Ge3N8Sn3 in C2, +1% [100] uniaxial strain; r2SCAN; average electron effective mass: 0.14 m_e
strontium oxide in Fm-3m, lattice parameters set to BaO values; TPSS; average electron effective mass: 0.32 m_e [measured: unstrained SrO (phase not stated): electron mass 0.54 m_e (600 to 700 K, Hall mobility)]